Simulation summary

1. KAgGeF6 (space group F-43m, cubic), Al_Ge defect, sublattice concentration 1/4: PET-OMat-S (machine-learned potential) energy of substitution -2.94 eV
2. LaYAl2O6 (space group Imm2, orthorhombic), Vac_Y^{0} defect, 40-atom host supercell: WC net spin magnetisation per cell 2.998 Bohr magnetons, max. atomic spin moment m_s 0.367 Bohr magnetons
3. W6Mo (space group C2/m, monoclinic), (110) surface, 4.3 Å thick film: revPBE (remark: doubtful: it includes the strain energy of another functional's geometry) γ_surf 3.39 J/m2
4. SnP (space group P-3m1, trigonal), (11-20) surface, 8.3 Å thick film: MACE-MPA-0 (machine-learned potential) γ_surf 0.39 J/m2
5. Li2TaNbO6 (space group R3): r²SCAN elastic constant C44 75.33 GPa, ν (Hill average) 0.238, speed of sound (longitudinal, polycrystalline) 6.181 km/s, aggregate shear-wave velocity V_S 3.623 km/s, elastic Debye temperature θ_D 545.5 K
6. LiOH (space group P4/nmm, tetragonal), two-dimensional crystal, number of layers: 2: LDA ionization potential (IP) 5.11 eV
7. wurtzite InN (space group P63mc), (11-20) surface, 5.3 Å film: HSE06 EA 4.58 eV [measured: InN (P63mc): electron affinity = 5.7 eV]
8. Zn2CdS3 (space group Cmc21, orthorhombic), (100) surface, 17.8 Å thick film: r²SCAN EA 3.91 eV
9. GeSi6C6Sn (space group Cm), neutral Si vacancy (site 3 of 6), 42-atom cell, from the pure elements: revPBE (remark: doubtful: it includes the strain energy of another functional's geometry) formation enthalpy 5.82 eV
10. FeB-type TiSi, (001) surface, 10.0 Å thick film: GGA-PBEsol average DOS within approximately ±0.2 eV of the Fermi level 0.861 states/eV per atom
11. ordered ScSbSeS0.5Te1.5, two-dimensional crystal: GGA-PBEsol enthalpy of formation -0.79 eV per atom
12. CdPdO2 (space group Pmna, orthorhombic), (110) surface, 5.3 Å thick film: r²SCAN ionization potential (IP) 5.28 eV
13. ScIn3C3 (space group P-6m2), (11-20) surface, 7.6 Å film: r²SCAN average DOS within approximately ±0.2 eV of the Fermi level 0.336 states/eV per atom
14. HfO2, slab cut parallel to the (001) plane, approx. thickness 10 Å, Se instead of the outermost O: LDA EA 4.42 eV
15. Ti3Co3GeSi2 (space group P31m): GGA-PBEsol average DOS within approximately ±0.4 eV of the Fermi level 0.742 states/eV per atom
16. CdPtF6 (space group R-3, rhombohedral), Bi_Pt defect, sublattice concentration 1/4: r²SCAN calculated widest band gap in the vicinity of the Fermi level 2.102 eV, calculated highest occupied to lowest unoccupied eigenvalue gap 0.347 eV
17. WMo2 (space group Fmmm, orthorhombic), (100) surface, 7.8 Å thick film: GGA-PBEsol γ_surf 3.88 J/m2
18. NbNi2Al (space group Fm-3m), (110) surface, 6.3 Å film: LDA electron work function 4.21 eV
19. Te2Se (space group C2), (100) surface, 14.4 Å film: r²SCAN ionization potential (IP) 4.78 eV
20. ordered In0.5Ga0.5S (space group P-3m1, trigonal), two-dimensional crystal, number of layers: 2: HSE06@PBE calculated E_g 2.32 eV
21. CdSnAs2 (space group R-3m), (11-20) surface, 6.0 Å film: RPBE calculated E_g 0.00 eV [measured: bulk CdSnAs2 (chalcopyrite, I-42d): band gap = 0.26 eV]
22. SnC (space group P63mc, hexagonal), Bi_Sn defect (site 2 of 2), sublattice concentration 1/16: GGA-PBEsol (remark: doubtful: the moment doesn't fit the electron count, so bands are partly filled on this k-mesh) net spin magnetisation per cell 0.654 Bohr magnetons, max. atomic spin moment m_s 0.070 Bohr magnetons
23. WMoN (space group I-4m2), (100) surface, 4.2 Å film: rSCAN average DOS within approximately ±0.2 eV of the Fermi level 0.806 states/eV per atom
24. C14 ZrMn2 (space group P63/mmc, hexagonal), (10-10) surface, 12.6 Å thick film: GGA-PBEsol electron work function 3.62 eV